| formula | system | theory | calculated band gap at Γ for a periodic sheet of 72 atoms [eV] |
|---|---|---|---|
| single CO molecule on a free-standing h-BN monolayer with a pore formed by removing one six-membered ring and passivating each of the 6 edge atoms with one H | at the saddle point for passage through the sheet | HSE06-D3(BJ) on r²SCAN+rVV10 geometries | 4.65 |